First-principles data

Calculations on orthorhombic CsH2I (Pmmn, #59) with PBEsol+D3(BJ) yield a computed band gap of 4.08 eV. With DFT-HSE06, we obtain for rhombohedral Ti2Au2C (titanium gold carbide) (R-3m, #166) a computed band gap of 0.00 eV. With DFT-HSE06, we obtain for the (11-20) surface plane of rhombohedral In3GaP2Sb2 (R3m, #160) (10.8 Å film) a computed band gap of 1.33 eV. With DFT-HSE06, we obtain for rhombohedral ScV3O6 (scandium vanadium oxide) (R3, #146) a magnetic moment per atom of 0.60 Bohr magnetons per atom. Calculations on a substitutional Pd impurity at the Te site (6-fold site) in rhombohedral Te4O9 (R-3, #148) (1 in 8) with rev-vdW-DF2 yield a total magnetic moment per cell of 1.995 μB and a maximum local spin moment of 0.302 μB. Calculations on the (010) surface plane of monoclinic Ti3Se4 (titanium selenide) (C2/m, #12) (3.5 Å film) with DFT-r2SCAN yield a D(E) averaged from about 0.2 eV below to about 0.2 eV above E_F of 0.843 states/eV per atom. Calculations on a substitutional Au impurity at the Ni site (next to 12 Ni) in hexagonal Fe3Ni13 intermetallic (P-6m2, #187) (1 in 39) with DFT-PBEsol yield a substitution energy E_sub of 0.46 eV. Calculations on a substitutional Cl impurity at the F site (site 4 of 6) in triclinic BaBi2F12 (barium bismuth fluoride) (P-1, #2) (1 in 24) with HSE06+D3(BJ) yield a computed widest gap in the density of states around E_F of 5.219 eV and a computed HOMO-LUMO energy gap ΔE_HL of 3.258 eV.